| compound | case | theory | remark | result |
|---|---|---|---|---|
| cluster of 5 Ru atoms on α-cristobalite SiO2(101) terminated by 2.4 OSi(CH3)3 and 2.4 OH groups per square nanometer | lowest form found, unreacted with the surface | GGA-PBEsol | the same calculation in r2SCAN+rVV10 missed its lab check; may include a change of the surface itself; an atom lies within the surface; rests on an intact structure that is metastable against reacting with the surface | binding energy per atom against isolated adatoms (positive if bound) 2.76 eV; energy to detach one atom as an isolated adatom 4.48 eV; energy per atom relative to the bulk metal 3.28 eV; binding energy per atom against free atoms (positive if bound) 4.48 eV; energy to split into adsorbed clusters of 3 and 2 atoms 6.43 eV |
| Mo substituting for W at the (103)[010] symmetric tilt grain boundary in C11b WSi2 | one solute atom per 1.00 nm² | RPBE | not checked against measurements | Rice-Wang change in the work of separation per solute atom (negative if embrittling) (solute at its most stable site on either fracture surface) -0.18 eV |